Simulation summary

## zinc manganese titanium oxide ZnMn2TiO6 [No. 146], (0001) in-plane biaxial strain of -0.75%
r2SCAN+rVV10 results
conduction-band effective mass: 2.10 m0

## ScGe3O6H3 [No. 160]
DFT (PBEsol) results
conduction-band effective mass: 0.80 m0

## Na2Ge4O9 [Pca21]
HISS results
conduction-band effective mass: 0.40 m0

## HgZnSi2O6 [No. 156]
mBJ results
conduction-band effective mass: 0.29 m0

## Cs2HgS2 [C2/m]
mTASK results
conduction-band effective mass: 0.82 m0

## Au4Sc4TeSe7 [No. 6]
DFT (PBEsol) results
conduction-band effective mass: 0.76 m0

## ordered AlAs0.75Sb0.25 [No. 115]
DFT (PBEsol) results
conduction-band effective mass: 0.20 m0

## sodium gold hafnium telluride NaAu3HfTe4 [No. 215], (001) in-plane biaxial strain of +1.2%
TPSS results
conduction-band effective mass: 0.14 m0

## Ba2CuO2F [No. 166]
r2SCAN meta-GGA results
conduction-band effective mass: 1.16 m0

## vacancy-ordered double perovskite Cs2PtCl6 [Fm-3m]
GLLB-SC results
conduction-band effective mass: 1.03 m0

## ScSiO [No. 166], lattice fixed to that of YSiO
r2SCAN meta-GGA results
remark: doubtful: the gap is so narrow that the bands may be inverted
conduction-band effective mass: 0.85 m0

## mixed-valence perovskite CsAuBr3, (001) in-plane biaxial strain of -2.4%
DFT-LDA results
conduction-band effective mass: 0.12 m0